According to HSE06, anti-Ruddlesden-Popper Sr4Sb2O has a calculated smallest direct gap of 1.662 eV.